Simulation summary

Crystal	Space group	Case	Method	Result
orthorhombic Hg₆S₅Se	Pmm2	-	DFT (PBEsol)	shear modulus (Hill average) 15.33 GPa; Young's modulus (Hill average) 42.29 GPa; Poisson's ratio (Hill average) 0.380; longitudinal speed of sound in a polycrystal 3.203 km/s; transverse speed of sound in a polycrystal 1.410 km/s; elastic Debye temperature 160.2 K
ScAlN2	P4/mmm	at 4.5 GPa	hybrid DFT (HSE06)	theoretical band gap 1.78 eV